Calculated properties

Formula, Case, Functional, "d_min(Si_ads···N_surf), nonbonded [Å]", Largest adsorption-induced change in Si-N bond length [Å], Largest adsorption-induced change in Si-H bond length [Å]
SiH3(NMe2) adsorbed on β-Si3N4(10-10) with 4.5 NH2 and 4.5 NH per nm², "coverage 0.76 per nm², intact", r²SCAN+rVV10, 3.20, 0.024, -0.017